Calculated properties

Ni4Cu3 (space group I4/mmm) / PBEsol+DMFT / largest long-lived d-shell local moment in the paramagnetic state 0.306 Bohr magnetons / largest instantaneous d-shell moment m_inst 1.012 Bohr magnetons / quasiparticle mass enhancement 2.149